Computed values

Compound; Space group; Case; Functional; Remark; Result; observed
Li9NO3; #221; -; DFT-HSE06; -; "density ρ 1.965 g/cm3; nearest-neighbor distance averaged over all atoms 1.970 angstrom; unit cell dimension a 4.720 angstrom; average distance from the O site to its 10 nearest neighbors 2.147 angstrom"; -
Nb8Ni3Ru; #12; -; DFT-r2SCAN; -; "density ρ 8.963 g/cm3; nearest-neighbor distance averaged over all atoms 2.615 angstrom; unit cell dimension a 8.471 angstrom; lattice parameter b 7.277 angstrom; c-axis lattice parameter 6.496 angstrom; β (conventional cell) 109.2 °"; -
PuIn2; #65; -; DFT-PBEsol; not the ground state; "density ρ 11.07 g/cm3; nearest-neighbor distance averaged over all atoms 3.008 angstrom; unit cell dimension a 5.076 angstrom; lattice parameter b 8.831 angstrom; c-axis lattice parameter 3.171 angstrom; average distance from the In site to its 11 nearest neighbors 3.198 angstrom"; -
Zr4RuCo; #97; -; DFT-r2SCAN; -; "density ρ 7.505 g/cm3; nearest-neighbor distance averaged over all atoms 2.746 angstrom; unit cell dimension a 6.355 angstrom; c-axis lattice parameter 5.752 angstrom; average distance from the Ru site to its 10 nearest neighbors 2.772 angstrom"; -
Cd3BiCl3; Pm; -; DFT-r2SCAN; doubtful: the cells may differ in a second way, such as a distortion that only some of them made, so their differences needn't come from the stated change; "density ρ 4.751 g/cm3; average distance from the Bi site to its 4 nearest neighbors 2.818 angstrom"; -
InAl5N5Sb; #156; -; r2SCAN+rVV10; -; "density ρ 4.576 g/cm3; nearest-neighbor distance averaged over all atoms 1.988 angstrom; unit cell dimension a 3.115 angstrom; c-axis lattice parameter 19.07 angstrom; In-site bond distance averaged over the first neighbor shell 2.258 angstrom"; -
Si3Sb4; #215; -; DFT-r2SCAN; -; "density ρ 4.817 g/cm3; nearest-neighbor distance averaged over all atoms 2.631 angstrom; unit cell dimension a 5.818 angstrom; average distance from the Sb site to its 3 nearest neighbors 2.631 angstrom"; -
Ca2CrO3Br; #129; -; r2SCAN+D3(BJ); not the ground state; "density ρ 4.084 g/cm3; nearest-neighbor distance averaged over all atoms 2.173 angstrom; unit cell dimension a 3.831 angstrom; c-axis lattice parameter 14.41 angstrom; average distance from the Cr site to its 5 nearest neighbors 1.919 angstrom"; -
rock salt zinc oxide; -; -; rev-vdW-DF2; -; "density ρ 6.764 g/cm3; nearest-neighbor distance averaged over all atoms 2.154 angstrom; unit cell dimension a 4.307 angstrom; average distance from the Zn site to its 2 nearest neighbors 2.154 angstrom"; density 6.91 g/cm³ (rock salt), a = 4.275 Å (rocksalt, high-pressure phase, X-ray diffraction)
NiAu2In3; P3m1; -; DFT-PBEsol; -; "density ρ 10.93 g/cm3; nearest-neighbor distance averaged over all atoms 2.678 angstrom; unit cell dimension a 3.492 angstrom; c-axis lattice parameter 11.47 angstrom; average distance from the Au site to its 12 nearest neighbors 3.102 angstrom"; -
PdGe2; #64; -; DFT-PBEsol; -; "density ρ 8.152 g/cm3; nearest-neighbor distance averaged over all atoms 2.577 angstrom; unit cell dimension a 11.54 angstrom; lattice parameter b 5.972 angstrom; c-axis lattice parameter 5.952 angstrom; average distance from the Pd site to its 9 nearest neighbors 2.633 angstrom"; -
C18H12Br4; P-1; -; r2SCAN+D3(BJ); -; "density ρ 2.118 g/cm3; nearest-neighbor distance averaged over all atoms 1.234 angstrom; unit cell dimension a 7.076 angstrom; lattice parameter b 7.504 angstrom; c-axis lattice parameter 8.941 angstrom; Br-site bond distance averaged over the first neighbor shell 1.900 angstrom"; -
NbMoSe5; P21/m; -; rev-vdW-DF2; -; "density ρ 6.411 g/cm3; nearest-neighbor distance averaged over all atoms 2.528 angstrom; unit cell dimension a 9.353 angstrom; lattice parameter b 3.440 angstrom; c-axis lattice parameter 10.27 angstrom; β (conventional cell) 113.8 °"; -
TiGe; #198; -; DFT-r2SCAN; -; "density ρ 6.138 g/cm3; nearest-neighbor distance averaged over all atoms 2.633 angstrom; unit cell dimension a 5.071 angstrom; average distance from the Ti site to its 13 nearest neighbors 2.901 angstrom"; TiGe (orthorhombic, Pmm2): density 5.86 g/cm³
Au6InGe; #65; -; DFT-r2SCAN; -; "density ρ 15.40 g/cm3; nearest-neighbor distance averaged over all atoms 2.809 angstrom"; -
Mn2CrGaO6; #146; -; DFT-PBEsol; -; "density ρ 5.601 g/cm3; nearest-neighbor distance averaged over all atoms 1.943 angstrom; unit cell dimension a 4.962 angstrom; c-axis lattice parameter 13.66 angstrom; average distance from the Mn site to its 6 nearest neighbors 2.000 angstrom"; -
cadmium selenide (CdSe); #194; started as C2/m; r2SCAN+D3(BJ); -; "density ρ 5.862 g/cm3; nearest-neighbor distance averaged over all atoms 2.647 angstrom; unit cell dimension a 4.585 angstrom; c-axis lattice parameter 5.954 angstrom; shortest Cd–X distance (X any atom) 2.647 angstrom"; CdSe (P63mc): density 5.66 g/cm³
niobium monosulfide (NbS); #109; -; DFT-r2SCAN; -; "density ρ 6.658 g/cm3; nearest-neighbor distance averaged over all atoms 2.512 angstrom; unit cell dimension a 3.321 angstrom; c-axis lattice parameter 11.30 angstrom; shortest Nb–X distance (X any atom) 2.512 angstrom"; -
Ta2Ni2Al; #127; -; DFT-r2SCAN; -; "density ρ 11.66 g/cm3; nearest-neighbor distance averaged over all atoms 2.468 angstrom; unit cell dimension a 6.621 angstrom; c-axis lattice parameter 3.289 angstrom; average distance from the Ni site to its 9 nearest neighbors 2.553 angstrom"; -
MoMnFeZn; F-43m; -1.5% biaxial strain in the (001) plane; DFT-PBEsol; -; "density ρ 9.408 g/cm3; nearest-neighbor distance averaged over all atoms 2.499 angstrom; distance from manganese to the closest atom in its first coordination shell 2.499 angstrom; longest center-to-vertex distance in the Mn coordination polyhedron 2.499 angstrom; ε_⊥ (normal to the (001) plane) 2.057 %"; -
La4Ag3Li; #25; -; DFT-r2SCAN; -; "density ρ 6.367 g/cm3; nearest-neighbor distance averaged over all atoms 3.034 angstrom; unit cell dimension a 4.109 angstrom; lattice parameter b 4.976 angstrom; c-axis lattice parameter 11.30 angstrom; average distance from the Ag site to its 9 nearest neighbors 3.197 angstrom"; -
Y4Co3Pt; P4/mmm; -; DFT-PBEsol; -; "density ρ 8.122 g/cm3; nearest-neighbor distance averaged over all atoms 2.880 angstrom; unit cell dimension a 4.716 angstrom; c-axis lattice parameter 6.686 angstrom; average distance from the Co site to its 8 nearest neighbors 2.884 angstrom"; -
KMnC3N3; #225; -; DFT-PBEsol; -; "density ρ 2.337 g/cm3; nearest-neighbor distance averaged over all atoms 1.570 angstrom; unit cell dimension a 9.927 angstrom; average distance from the K site to its 24 nearest neighbors 3.559 angstrom"; -
CaIn2Pb; #123; -; DFT-r2SCAN; -; "density ρ 7.303 g/cm3; nearest-neighbor distance averaged over all atoms 3.292 angstrom; unit cell dimension a 4.656 angstrom; c-axis lattice parameter 5.002 angstrom; average distance from the Pb site to its 12 nearest neighbors 3.375 angstrom"; -
Ga2BiSb; #25; -; DFT-r2SCAN; -; "density ρ 6.417 g/cm3; nearest-neighbor distance averaged over all atoms 2.693 angstrom; unit cell dimension a 4.419 angstrom; lattice parameter b 4.419 angstrom; c-axis lattice parameter 24.92 angstrom"; -
C12H6Se6; #15; -; r2SCAN+D3(BJ); -; "density ρ 2.849 g/cm3; nearest-neighbor distance averaged over all atoms 1.360 angstrom; β (conventional cell) 93.04 °; distance from selenium to the closest atom in its first coordination shell 1.855 angstrom; longest center-to-vertex distance in the Se coordination polyhedron 1.926 angstrom"; -
Zr3Se5Te; #146; -; r2SCAN+D3(BJ); -; "density ρ 5.514 g/cm3; nearest-neighbor distance averaged over all atoms 2.711 angstrom; unit cell dimension a 6.616 angstrom; c-axis lattice parameter 18.97 angstrom; average distance from the Zr site to its 6 nearest neighbors 2.726 angstrom"; -
ordered Zr0.5Ti0.5Ir3; #225; -1.6% uniaxial strain along [001]; DFT-r2SCAN; -; "density ρ 18.04 g/cm3; nearest-neighbor distance averaged over all atoms 2.751 angstrom; distance from iridium to the closest atom in its first coordination shell 2.751 angstrom; longest center-to-vertex distance in the Ir coordination polyhedron 2.780 angstrom; average lateral strain 0.551 %"; -
CoPt6Mn5; #65; -; DFT-PBEsol; -; "density ρ 14.92 g/cm3; nearest-neighbor distance averaged over all atoms 2.638 angstrom; unit cell dimension a 3.930 angstrom; lattice parameter b 11.77 angstrom; c-axis lattice parameter 7.237 angstrom; average distance from the Mn site to its 12 nearest neighbors 2.711 angstrom"; -
LuAu2O4; #88; -; DFT-r2SCAN; -; "density ρ 11.96 g/cm3; nearest-neighbor distance averaged over all atoms 2.124 angstrom; unit cell dimension a 5.936 angstrom; c-axis lattice parameter 9.972 angstrom; average distance from the Au site to its 4 nearest neighbors 2.094 angstrom"; -
NbIr2Al3; #123; -; DFT-r2SCAN; -; "density ρ 10.67 g/cm3; nearest-neighbor distance averaged over all atoms 2.623 angstrom; unit cell dimension a 2.951 angstrom; c-axis lattice parameter 9.981 angstrom; average distance from the Ir site to its 8 nearest neighbors 2.583 angstrom"; -
K7Ag5Sb4O16; #3; -; DFT-r2SCAN; -; "density ρ 5.227 g/cm3; nearest-neighbor distance averaged over all atoms 2.163 angstrom; unit cell dimension a 7.496 angstrom; lattice parameter b 7.200 angstrom; c-axis lattice parameter 9.161 angstrom; β (conventional cell) 91.09 °"; -